Tl₃DyAs₂O₆ [P-3m1] | r2SCAN meta-GGA | effective mass of electrons: 2.60 mₑ
SrMgSn2Se4 [P2/m] | r2SCAN+rVV10 | effective mass of electrons: 0.27 mₑ
KLa₂OsO₆ [P2₁/c] | r2SCAN meta-GGA | effective mass of electrons: 5.00 mₑ
Rb₃AsS₄ [I-43m] | r2SCAN+rVV10 | effective mass of electrons: 0.90 mₑ
Cs3Sr2US6 [C2/m] | r2SCAN+rVV10 | effective mass of electrons: 6.20 mₑ
Rb₂GeBr₅Cl [I4mm] | r2SCAN+rVV10 | effective mass of electrons: 0.37 mₑ
Ra₂AmTaO₆ [I4/m] | r2SCAN meta-GGA | effective mass of electrons: 3.70 mₑ
Cu₆ZnFe₂Sn₃S₁₂ [I-4] | r2SCAN meta-GGA | effective mass of electrons: 0.36 mₑ